{"compound": "Pd4Cu5", "space_group": "I4/mmm", "system": "(110) surface, 5.7 Å film", "method": "GGA-PBEsol", "remark": "doubtful", "density of states within about 0.2 eV of the Fermi energy [states/eV per atom]": 0.627}
{"compound": "TiCa4N4", "space_group": "P-1, No. 2", "system": "Bi_Ti center, 1 in 4", "method": "r2SCAN0", "computed largest spacing between adjacent energy levels near the Fermi level [eV]": 2.217, "computed E_LUMO − E_HOMO [eV]": 2.217, "total spin moment ms of the cell [Bohr magnetons]": 1, "maximum atom-resolved spin moment [Bohr magnetons]": 0.434}